DFT results

At the HSE06 level, tetragonal intermetallic TiMoAu in P4/nmm, tetragonal (with the lattice vectors of TiNbAu) shows a density of states within about 0.2 eV of the Fermi level of 0.402 states/eV per atom. According to PBEsol, orthorhombic calcium lead titanium oxide (CaPbTi2O6) in Amm2, orthorhombic (remark: without LO-TO splitting) has a top optical phonon of 804 cm⁻¹. At the PBEsol level, Ga2NP in R3m (-3% biaxial strain in the (0001) plane) shows an energy relative to the unstrained cell of 21.46 meV/atom and a mean in-plane stress, positive in tension of -7.574 GPa. At the PBEsol level, monoclinic ordered Cd0.25Zn0.75S0.75Te0.25 in Cm, monoclinic (-1.5% axial strain in the [100] direction) shows an energy relative to the unstrained cell of 1.079 meV/atom and a uniaxial stress, positive in tension of -1.014 GPa. According to rev-vdW-DF2, LaTaO4 in Cmc21 (-1% uniaxial strain along [010]) has an energy relative to the unstrained cell of 0.461 meV/atom and a uniaxial stress, positive in tension of -1.166 GPa. At the PBEsol+SOC level, orthorhombic intermetallic Ni5In in Cmmm, orthorhombic shows a density of states within about 0.2 eV of the Fermi level of 1.396 states/eV per atom, a largest spin moment on one atom of 0.308 μB and a largest orbital moment on one atom, in size of 0.031 μB. At the LDA level, orthorhombic intermetallic ZrRhPdAu in Pmmm, orthorhombic (+1.6% axial strain in the [010] direction) shows a volume of 15.7 Å³ per atom. According to PBEsol, trigonal intermetallic NiAuIn2 in P-3m1, trigonal (remark: without LO-TO splitting) has a top optical phonon of 226 cm⁻¹.